DFT results

triclinic RbMnO2(010) surface (P-1, triclinic), Rb-terminated, with Rb and 3 O beneath, from the bulk band edges | HSE06 hybrid DFT | ionization potential: 3.67 eV
monoclinic AgRh(SO4)2(101) surface (C2/m, monoclinic), O-terminated, with 3 O beneath, from the bulk band edges | HSE06 hybrid DFT | ionization potential: 8.17 eV
monoclinic LuYO2(O2) (Cm, monoclinic), (010) facet, LuYO2(O2)-terminated, with LuYO2(O2) beneath, from the bulk band edges | r2SCAN meta-GGA | ionization potential: 4.79 eV
AgCuCdSiS4 (I-4), (001) surface, ending in Cu (out of AgCu) over 2 S, from the bulk band edges | r2SCAN meta-GGA | ionization potential: 5.23 eV
rhombohedral tungstia(11-20) surface (R-3c, rhombohedral), terminated by half a plane of W, with O beneath, from the bulk band edges | HSE06 hybrid DFT | ionization potential: 9.25 eV
KReO4 (I41/a), (110) surface, ending in O over O, from the bulk band edges | r2SCAN meta-GGA | ionization potential: 8.07 eV
La4As2O3S6 (Iba2), (110) surface, ending in S over As, S and La, from the bulk band edges | HSE06 hybrid DFT | ionization potential: 6.77 eV
lithium gallosilicate bromide sodalite (Li4Ga3Si3O12Br), (211) facet, O-terminated, with O, half a plane of Li, Li (out of LiO) and GaSiO beneath, from the bulk band edges | r2SCAN meta-GGA | ionization potential: 7.95 eV
SrMgB2O5 (P21/c), (10-1) surface, ending in O over half a plane of B4O4, O, O and Mg, from the bulk band edges | HSE06 hybrid DFT | ionization potential: 7.95 eV
monoclinic Y2CrO6(20-1) surface (C2/c, monoclinic), terminated by 2 O, with O beneath, from the bulk band edges | r2SCAN meta-GGA | ionization potential: 7.13 eV
trigonal BaCoO2(01-11) surface (P3121, trigonal), terminated by half a plane of O, with half a plane of Ba, half a plane of O and Co beneath, from the bulk band edges | r2SCAN+U | ionization potential: 3.54 eV
tetragonal germanium ditelluride(100) surface (I-42d, tetragonal), terminated by half a plane of Te, with Ge beneath, from the bulk band edges | HSE06 hybrid DFT | ionization potential: 4.91 eV
stannite-type Cu2HgGeS4(101) surface, terminated by half a plane of Hg, with S beneath, from the bulk band edges | r2SCAN meta-GGA | ionization potential: 4.99 eV
triclinic FeVO4·H2O(1-10) surface (P-1, triclinic), terminated by H (out of H2O), with OH (out of H2O) and O beneath, from the bulk band edges | HSE06 hybrid DFT | ionization potential: 8.26 eV
tetragonal Ca2YW2O8(AsO4) (I41/a, tetragonal), (116) facet, O-terminated, with O, O and O beneath, from the bulk band edges | HSE06 hybrid DFT | ionization potential: 8.77 eV
Ge3Te2Se (P3m1), (10-10) surface, ending in half a plane of GeTe over GeSe, from the bulk band edges | HSE06 hybrid DFT | ionization potential: 4.74 eV
monoclinic AuGeP(110) surface (C2, monoclinic), P-terminated, with Au beneath, from the bulk band edges | HSE06 hybrid DFT | ionization potential: 5.49 eV
Ba3OS2 (P-3m1), (10-11) surface, ending in half a plane of O over Ba, from the bulk band edges | r2SCAN+rVV10 | ionization potential: 4.30 eV
hexagonal La5Si3O13(10-10) surface (P63/m, hexagonal), terminated by 2 O, with SiO beneath, from the bulk band edges | HSE06 hybrid DFT | ionization potential: 3.77 eV
monoclinic PbBiVO5(11-1) surface (C2/m, monoclinic), Pb-terminated, with O beneath, from the bulk band edges | HSE06 hybrid DFT | ionization potential: 6.12 eV
α'-distrontium silicate(100) surface (Pnma, orthorhombic), Sr-terminated, with O, 2 O, Si and Sr2O2 beneath, from the bulk band edges | r2SCAN meta-GGA | ionization potential: 5.59 eV
trigonal La3MnGa5O14(10-11) surface (P321, trigonal), terminated by half a plane of Ga, with 2 O beneath, from the bulk band edges | HSE06 hybrid DFT | ionization potential: 6.90 eV
monoclinic Ba3Ca2Si2N6(110) surface (C2/c, monoclinic), N-terminated, with Ba beneath, from the bulk band edges | r2SCAN meta-GGA | ionization potential: 2.18 eV
monoclinic Sr5SeS4(101) surface (C2/m, monoclinic), Sr5SeS4-terminated, with Sr5SeS4 beneath, from the bulk band edges | HSE06 hybrid DFT | ionization potential: 5.09 eV